1. HfZr (P-6m2): r²SCAN mass per unit volume 9.77 g/cm³, E_hull (compound itself excluded from the hull) 31 meV per atom, cohesive energy of the solid 6.02 eV atom⁻¹, Fermi-level density of states 0.68 per eV per atom
2. inverse spinel MgGa2O4 (Imma): r²SCAN+rVV10 mass per unit volume 5.39 g/cm³, E_hull (compound itself excluded from the hull) 6 meV per atom, cohesive energy of the solid 5.20 eV atom⁻¹; vs observed: MgGa2O4 (spinel, Fd-3m): density = 5.298 g/cm³ (X-ray density)
3. PrNi2Sn2 (I4/mmm): r²SCAN mass per unit volume 8.07 g/cm³, E_hull (compound itself excluded from the hull) 45 meV per atom, Fermi-level density of states 0.68 per eV per atom
4. YInTe2 (R-3m): r²SCAN mass per unit volume 5.59 g/cm³, E_hull (compound itself excluded from the hull) 22 meV per atom, cohesive energy of the solid 3.92 eV atom⁻¹
5. AgZn2F5 (Cmcm): r²SCAN mass per unit volume 5.38 g/cm³, E_hull (compound itself excluded from the hull) 34 meV per atom, cohesive energy of the solid 3.48 eV atom⁻¹
6. Ti3SnO (Cmcm): r²SCAN mass per unit volume 6.24 g/cm³, E_hull (compound itself excluded from the hull) 59 meV per atom, cohesive energy of the solid 5.34 eV atom⁻¹, Fermi-level density of states 0.69 per eV per atom
7. Sc3ZrCu2 (Fd-3m): r²SCAN+rVV10 mass per unit volume 5.08 g/cm³, E_hull (compound itself excluded from the hull) 17 meV per atom, cohesive energy of the solid 4.65 eV atom⁻¹, Fermi-level density of states 0.51 per eV per atom
8. Sn4TeS3 (Pm): r²SCAN+rVV10 mass per unit volume 5.42 g/cm³, E_hull (compound itself excluded from the hull) 32 meV per atom, cohesive energy of the solid 3.63 eV atom⁻¹
9. Ca3GeN (Pm-3m): r²SCAN mass per unit volume 3.12 g/cm³, E_hull (compound itself excluded from the hull) -2 meV per atom, cohesive energy of the solid 3.86 eV atom⁻¹, Fermi-level density of states 0.58 per eV per atom
10. SrB2O4 (Pbcn): r²SCAN+rVV10 mass per unit volume 3.41 g/cm³, E_hull (compound itself excluded from the hull) 26 meV per atom, cohesive energy of the solid 6.66 eV atom⁻¹
11. MnVO4 (Cmcm): r²SCAN+U mass per unit volume 3.92 g/cm³, E_hull (compound itself excluded from the hull) 19 meV per atom
12. LaCoSi3 (I4mm): r²SCAN mass per unit volume 5.60 g/cm³, E_hull (compound itself excluded from the hull) -5 meV per atom, cohesive energy of the solid 5.15 eV atom⁻¹, Fermi-level density of states 0.37 per eV per atom